Calculated properties

VMgGe (P4/nmm, No. 129) (at 6 GPa) was studied in r²SCAN, where its a-axis lattice constant equals 3.754 Å, its c lattice constant equals 6.695 Å, its density equals 5.204 g/cc, its mean nearest-neighbour distance equals 2.592 Å, its shortest V nearest-neighbour distance equals 2.545 Å and its longest V–X distance (X = first-shell neighbor) equals 2.962 Å. Within r²SCAN, Al2TeSe4 (I4/m) (at 1 GPa) is found to have an a-axis lattice constant of 7.538 Å, a c lattice constant of 6.335 Å, a density of 4.589 g/cc, a mean nearest-neighbour distance of 2.467 Å, a shortest Te nearest-neighbour distance of 2.830 Å and a longest Te–X distance (X = first-shell neighbor) of 2.830 Å.